According to optB88-vdW, a neutral Sr vacancy (11-fold site) in Sr6RhGa2 [P31m, trigonal] (27 atoms per supercell) has a DOS near E_F (about ±0.4 eV) of 0.757 states/eV per atom. According to PBEsol, a neutral Rb vacancy (14-fold site) in Rb3As2 [C2/c, monoclinic] (30 atoms per supercell) has a DOS near E_F (about ±0.4 eV) of 0.868 states/eV per atom.